[r2SCAN with HSE06 band edges] zinc-blende AlP (F-43m), interstitial Li, in the growth that favours it most, with chemical potentials relative to the elements of -0.73 eV for Li (remark: a lower state may be missing; not checked against measurements): defect formation energy of the +1 charge state for EF at the valence band edge = -1.05 eV, E_form (EF at midgap) = 0.09 eV
[PBEsol] (0001) surface of β-Si3N4 bearing 6.0 NH2 and 6.0 NH per square nanometer, band of the rock of NH2 bonded to Si (mixed with the twist of NH2 bonded to Hf and Si; the higher in wavenumber of 2 such; one mode per cell) at the reacting site after the step N-H* + N-Hf(NH2)3* → (N)2Hf(NH2)2* + NH3 (earlier: HfCl4 binds at N-H and loses Cl as HCl, then NH3 replaces the grafted group's Cl with NH2, releasing HCl (three times)), 1.5 nm² cell (remark: not checked against measurements; the product may have lower forms): infrared band strength per cell for out-of-plane polarisation = 1.2 km/mol